Simulation summary

Q: What does DFT-HSE06 give for P₂S (Imm2, no. 44)?
A: The calculated energy band gap is 2.19 eV.

Q: What does DFT-HSE06 give for GaSbCl (P3̄m1, no. 164)?
A: The calculated energy band gap is 0.97 eV.